{"compound": "SiSn", "space_group": "P-6m2", "method": "DFT (PBEsol)", "bulk elastic modulus [GPa]": 62}
{"compound": "HfSiC2", "space_group": "P-4m2, no. 115", "method": "PET-MAD-S 1.6 (machine-learned potential)", "bulk elastic modulus [GPa]": 170}
{"compound": "InAl2P2As", "space_group": "I-4m2, no. 119", "method": "DFT (PBEsol)", "bulk elastic modulus [GPa]": 75}
{"compound": "In2PSb", "space_group": "R-3m, no. 166", "method": "PET-OMat-S (machine-learned potential)", "bulk elastic modulus [GPa]": 50}